Calculated properties

- Tl₂TeS₄ (No. 14): DD-r2SCANH with spin-orbit coupling calculated bandgap energy 1.50 eV
- TcCuAl₂ (No. 123): r2SCAN average energy of a set of vacancies 1.07 eV
- BiCu₃Se₄ (No. 121), (102) surface plane: r2SCAN surface energy σ 0.28 J/m²
- Sr8RhPa3F44 (P1): r2SCAN volume 16.0 Å3/atom
- LiYSiO₄ (No. 62): r2SCAN magnetization M 0.00 μB per atom
- IrN2 (P21/c), interstitial Ni: r2SCAN relaxation volume of one Ni interstitial 14.3 Å³, change in total magnetization of the cell upon insertion of one Ni atom 1.97 μB
- CaZn₂As₂ (No. 164): HSE06+D3 calculated min. direct gap 1.38 eV, calculated SOC-corrected band gap 1.17 eV, mass density 5.34 g/cm^3, energy above the convex hull of competing phases -103 meV atom⁻¹; vs measured: density = 5.06 g/cm³ (CaAl2Si2 type, X-ray density, X-ray diffraction)
- Cu₃NbTe₂S₂ (No. 35), (310) surface plane: r2SCAN surface energy σ 0.57 J/m²